Computed values

Fd-3m ZrMo2(110) on Fm-3m HgF2(110); r²SCAN+rVV10 (remark: this method failed a lab check: work of separation); work of separation W_sep 5.06 J m⁻²
Mn5Si3-type Y₅Si₃(0001) on a cubic Li₂Se(111) substrate; r²SCAN+rVV10; minimum distance across the interface d_min 2.55 angstrom; potential step due to the interface dipole 0.453 eV
tetragonal MgF₂(110)/cubic Mg₂Sn(110) interface, coincidence cell 2; r²SCAN+rVV10 with HSE06 band edges; hole barrier from MgF₂ into Mg₂Sn -7.63 eV; electron barrier from Mg₂Sn into MgF₂ 1.96 eV
tetragonal AgInS₂(101)/cubic CdSe(110) interface; r²SCAN+rVV10 with HSE06 band edges; hole barrier from AgInS₂ into CdSe 0.203 eV; electron barrier from CdSe into AgInS₂ 0.266 eV
cubic NaCl(100) on a cubic KZnF₃(100) substrate, coincidence cell 3; r²SCAN+rVV10; work of separation W_sep 0.439 J m⁻²; minimum distance across the interface d_min 2.30 angstrom; potential step due to the interface dipole -0.822 eV
AlGaN (Al fraction 0.1875)–GaN heterointerface grown on GaN(0001); HSE06 + SOC (remark: this method failed a lab check: barrier for holes); hole barrier from Al₀.₁₈₇₅Ga₀.₈₁₂₅N into GaN -0.138 eV
orthorhombic Mo₂C(010) on a monoclinic ScNbO₄(010) substrate; r²SCAN+rVV10 (remark: this method failed a lab check: work of separation); work of separation W_sep 2.83 J m⁻²
CaO(001)–Ta(110) interface; r²SCAN+rVV10; interlayer distance at the interface 2.50 angstrom
single-layer SnS in contact with graphite; r²SCAN+rVV10 with HSE06 band edges (remark: this method failed a lab check: a barrier's change between two contacts, against spectra); φ_Bn 1.79 eV; φ_Bp 0.349 eV
fcc Cu(111) on a hexagonal NiSb(101̄0) substrate, coincidence cell 3; r²SCAN+rVV10; work of separation W_sep 1.81 J m⁻²; minimum distance across the interface d_min 2.44 angstrom; junction contact potential 0.191 eV
bilayer with MoTe₂ on top of Mo₀.₅W₀.₅Se₂; HSE06 with r²SCAN's spin-orbit shift; calculated energy gap of Mo₀.₅W₀.₅Se₂ 1.76 eV; calculated energy gap of MoTe₂ 1.37 eV
rhombohedral LaAlO₃(112̄0)/wolframite-type InNbO₄(110) interface; r²SCAN+rVV10 with HSE06 band edges; hole barrier from LaAlO₃ into InNbO₄ 0.810 eV; electron barrier from InNbO₄ into LaAlO₃ 1.18 eV
Pt4InSn (space group Pmc21); DFT-r2SCAN; K_0 174 GPa
F-43m BAs(111)B on I41/amd ZrSiO4(100); r²SCAN+rVV10 with HSE06 band edges; hole barrier from BAs into ZrSiO₄ 4.89 eV; electron barrier from ZrSiO₄ into BAs 0.154 eV
cubic MgTe₂(110)/cubic CsPbCl₃(110) interface; r²SCAN+rVV10 with HSE06 band edges; hole barrier from MgTe₂ into CsPbCl₃ -0.0105 eV; electron barrier from CsPbCl₃ into MgTe₂ 0.180 eV
B1 KF(100) on an orthorhombic Sb₂S₃(100) substrate, coincidence cell 2; r²SCAN+rVV10; work of separation W_sep 0.207 J m⁻²; minimum distance across the interface d_min 2.33 angstrom; potential step due to the interface dipole -1.08 eV
MnFeCoRh (space group F4̄3m, no. 216), (110) slab; DFT-r2SCAN; vacuum work function 4.60 eV
I41/amd YSi2(001) on F-43m GaAs(100); r²SCAN+rVV10; minimum distance across the interface d_min 2.38 angstrom; potential step due to the interface dipole -0.762 eV
Mg2IrB2 (space group P4/mbm); DFT-PBEsol; density ρ 7.44 g/cm^3; formation energy with respect to competing phases 190 meV/atom; density of states at the Fermi energy 0.41 per eV per atom
Pm-3m Ba3SnO(110) on Immm Nb3B4(011), fit 3; r²SCAN+rVV10; work of separation W_sep 1.63 J m⁻²; minimum distance across the interface d_min 2.92 angstrom; junction contact potential -3.59 eV
amorphous Al₂O₃ with an InIr overlayer; DFT-r2SCAN (remark: a learned potential made the glass); separated-electrode WF 4.16 eV; work of separation W_sep without relaxation 0.750 J m⁻²
hexagonal HfB₂(0001)/hexagonal AlN(0001)A contact; r²SCAN+rVV10 with HSE06 band edges (remark: this method failed a lab check: a barrier's change between two metals on one substrate); φ_Bn 2.70 eV; φ_Bp 2.95 eV
W on ZnTe(001); DFT-r2SCAN; γ_int 2.26 J m⁻²
cubic BaTe(100)/cubic CdTe(110) interface; r²SCAN+rVV10 with HSE06 band edges; hole barrier from BaTe into CdTe -0.233 eV; electron barrier from CdTe into BaTe 0.520 eV